Calculated properties

Mn4MoN5 (space group R3m), neutral N vacancy by DFT-r2SCAN -> change of the net moment by a vacancy 0.08 μB
La2MgZrO6 (space group P21/c), (112) surface by DFT-r2SCAN -> ionization potential 6.01 eV
monoclinic TaIn6Ni12Te12 (space group P21) by r2SCAN+rVV10 -> energy of formation -0.19 eV per atom
tetragonal Cd3Pt5 (space group P4/mmm) by DFT-r2SCAN -> shear modulus 51 GPa, Young's modulus 140 GPa
monoclinic Al2BeMgSi2N6 (space group P21) by DFT-r2SCAN -> volume 9.8 Å³ per atom
orthorhombic RuHf3Si3 (space group Cmcm) by DFT-r2SCAN -> energy of formation -0.89 eV per atom
monoclinic TaS2Br2 (space group C2/m) by r2SCAN+rVV10 -> volume 24.2 Å³ per atom
tetragonal TaTiN2 (110) (space group P4/mmm) by DFT-r2SCAN -> surface energy 1.34 J/m²